crystal & system & functional & remark & ε(0/-1) above the β-Ga2O3 valence band maximum [eV] \\
\hline
V_O near the a-SiO2/β-Ga2O3(-201) interface & site with 4 Ga nearest neighbours, 3.0 Å into β-Ga2O3 from interface 2 & TASK & one site in one model; the same calculation in HSE06 missed its lab check & 3.70 \\